According to DD-PBE0 on HSE06 geometries, a palladium atom occupying an aluminum lattice site in 2H-aluminum nitride (charge -2, spin 1/2, about Cs symmetry, nucleus: N with 3 Al at 1.82 Å and 1 Pd at 2.15 Å, 2.15 Å from the atom with the most spin) has a ¹⁴N isotropic hyperfine coupling constant of 13.5 MHz, a ¹⁴N anisotropic hyperfine constant b (A∥ = a + 2b) of 5.48 MHz, a quadrupolar coupling constant C_Q for nitrogen-14 of 1.44 MHz and an atomic spin population (Voronoi partitioning) of 0.103 electrons.
According to PBEsol on HSE06 geometries, nitrogen on the boron site in h-boron nitride (at the measured lattice, charge -1, spin 1/2, about Cs symmetry, nucleus: N with 2 N at 1.42 Å, part of the defect and with the most spin) (remark: a lower, rearranged state exists) has a ¹⁴N isotropic hyperfine coupling constant of 35.6 MHz, a ¹⁴N anisotropic hyperfine constant b (A∥ = a + 2b) of 30.9 MHz, a quadrupolar coupling constant C_Q for nitrogen-14 of 4.67 MHz and an atomic spin population (Voronoi partitioning) of 0.516 electrons.
According to DD-PBE0 on HSE06 geometries, an osmium atom occupying a gallium lattice site in alpha-gallium nitride (charge 0, spin 1/2, about Cs symmetry, nucleus: N with 3 Ga at 1.93 to 1.96 Å and 1 Os at 1.98 Å, 1.98 Å from the atom with the most spin) has a ¹⁴N isotropic hyperfine coupling constant of 1.77 MHz, a ¹⁴N anisotropic hyperfine constant b (A∥ = a + 2b) of 3.56 MHz, a quadrupolar coupling constant C_Q for nitrogen-14 of -0.80 MHz and an atomic spin population (Voronoi partitioning) of 0.054 electrons.
At the HSE level, a nitrogen atom occupying an oxygen lattice site next to a nitrogen atom occupying an oxygen lattice site in A-type lanthanum oxide (charge +2, spin 1, on the O site with 6 La at a mean 2.73 Å and the O site with 4 La at a mean 2.39 Å, about Cs symmetry, nucleus: N with 1 N at 1.26 Å and 6 La at 2.69 to 3.08 Å, part of the defect and with the most spin) shows a ¹⁴N isotropic hyperfine coupling constant of 8.32 MHz, a ¹⁴N anisotropic hyperfine constant b (A∥ = a + 2b) of -10.7 MHz, a quadrupolar coupling constant C_Q for nitrogen-14 of 0.19 MHz, an asymmetry parameter η of 0.18, an atomic spin population (Voronoi partitioning) of 0.845 electrons and an atomic s spin population ρ_s (PAW sphere) of 0.015 electrons.
At the DD-PBE0 on HSE06 geometries level, N on O's site next to interstitial H in α-quartz GeO2 (P3121) (charge +1, spin 1/2, about C1 symmetry, nucleus: N with 1 H at 1.04 Å and 2 Ge at 1.91 to 1.92 Å, part of the defect and with the most spin) shows a ¹⁴N isotropic hyperfine coupling constant of 44.1 MHz, a ¹⁴N anisotropic hyperfine constant b (A∥ = a + 2b) of 44.3 MHz, a quadrupolar coupling constant C_Q for nitrogen-14 of 3.71 MHz and an atomic spin population (Voronoi partitioning) of 0.886 electrons.
According to HSE, a nitrogen atom occupying an oxygen lattice site next to an yttrium atom occupying a zirconium lattice site in monoclinic zirconia (P2₁/c, No. 14) (charge -1, spin 1/2, on the O site with 4 Zr at a mean 2.21 Å, about C1 symmetry, nucleus: N with 3 Zr at 2.17 to 2.25 Å and 1 Y at 2.46 Å, part of the defect and with the most spin) (remark: this charge is never the stable one) has a ¹⁴N isotropic hyperfine coupling constant of 16.3 MHz, a ¹⁴N anisotropic hyperfine constant b (A∥ = a + 2b) of 36.1 MHz, a quadrupolar coupling constant C_Q for nitrogen-14 of 6.09 MHz, an asymmetry parameter η of 0.05, an atomic spin population (Voronoi partitioning) of 0.823 electrons and an atomic s spin population ρ_s (PAW sphere) of 0.016 electrons.
At the r2SCAN on HSE06 geometries level, a hafnium atom occupying a silicon lattice site next to silicon on the nitrogen site in beta-silicon nitride (charge 0, spin 1/2, on the N site with 3 Si at a mean 1.74 Å, about C1 symmetry, nucleus: N with 4 Si at 1.80 to 2.03 Å, 2.03 Å from the atom with the most spin) (remark: in a test radical the isotropic part was over 25% off the all-electron value) shows a ¹⁴N isotropic hyperfine coupling constant of 4.25 MHz and a ¹⁴N anisotropic hyperfine constant b (A∥ = a + 2b) of 2.71 MHz.
At the HSE level, an aluminum substitutional next to a nitrogen substitutional in carbon (Fd3̄m, No. 227) (charge +1, spin 1/2, about Cs symmetry, nucleus: N with 3 C at 1.50 to 1.51 Å and 1 Al at 1.76 Å, part of the defect, 2.9 Å from the atom with the most spin) (remark: probably depends on the cell's size) shows a ¹⁴N isotropic hyperfine coupling constant of -1.10 MHz, a ¹⁴N anisotropic hyperfine constant b (A∥ = a + 2b) of 0.29 MHz, a quadrupolar coupling constant C_Q for nitrogen-14 of -5.36 MHz, an asymmetry parameter η of 0.01, an atomic spin population (Voronoi partitioning) of 0.003 electrons and a p-projected spin magnetization within the atom's PAW sphere of 0.002 electrons.
According to r2SCAN on HSE06 geometries, a fluorine atom occupying an oxygen lattice site next to a phosphorus atom occupying a silicon lattice site in sinoite (disilicon dinitride oxide) (charge +1, spin 1/2, about C1 symmetry, nucleus: N with 1 P at 1.64 Å and 2 Si at 1.76 to 1.77 Å, 1.64 Å from the atom with the most spin) (remark: in a test radical the isotropic part was over 25% off the all-electron value) has a ¹⁴N isotropic hyperfine coupling constant of 18.4 MHz and a ¹⁴N anisotropic hyperfine constant b (A∥ = a + 2b) of 5.74 MHz.
According to PBEsol on HSE06 geometries, a gallium atom occupying a tin lattice site next to a nitrogen atom occupying an oxygen lattice site in rutile tin dioxide (charge -1, spin 1/2, about C2v symmetry, nucleus: N with 1 Ga at 2.03 Å and 2 Sn at 2.11 Å, part of the defect and with the most spin) has a ¹⁴N isotropic hyperfine coupling constant of 23.3 MHz, a ¹⁴N anisotropic hyperfine constant b (A∥ = a + 2b) of 38.2 MHz, a quadrupolar coupling constant C_Q for nitrogen-14 of 3.63 MHz and an atomic spin population (Voronoi partitioning) of 0.874 electrons.
According to r2SCAN on HSE06 geometries, a lithium atom occupying a gallium lattice site next to a nitrogen atom occupying an oxygen lattice site in beta-gallium oxide (C2/m, No. 12) (charge +1, spin 1, on the Ga site with 4 O at a mean 1.84 Å and the O site with 3 Ga at a mean 1.91 Å, about C1 symmetry, nucleus: N with 1 O at 1.27 Å, 1 Ga at 2.20 Å and 1 Li at 2.36 Å, part of the defect and with the most spin) (remark: in a test radical the isotropic part was over 25% off the all-electron value) has a ¹⁴N isotropic hyperfine coupling constant of 49.5 MHz and a ¹⁴N anisotropic hyperfine constant b (A∥ = a + 2b) of -20.1 MHz.
According to r2SCAN on HSE06 geometries, a nitrogen atom occupying an oxygen lattice site next to an yttrium atom occupying a hafnium lattice site in hafnium silicate (I4₁/amd, No. 141) (charge 0, spin 1, about Cs symmetry, nucleus: N with 1 Si at 1.77 Å, 1 Hf at 2.23 Å and 1 Y at 2.68 Å, part of the defect and with the most spin) (remark: in a test radical the isotropic part was over 25% off the all-electron value) has a ¹⁴N isotropic hyperfine coupling constant of 44.0 MHz and a ¹⁴N anisotropic hyperfine constant b (A∥ = a + 2b) of -20.4 MHz.